Computed values

anatase titania, titanium-site barium by r2SCAN with HSE06 band edges → ZPL (e⁻ capture at q = -1) 2.09 eV, Franck–Condon relaxation energy on electron trapping by the -1 charge state 1.47 eV, average phonon energy for electron capture in charge state -1 66 meV, classical CC-diagram barrier to nonradiative electron trapping by a defect of charge -1 0.06 eV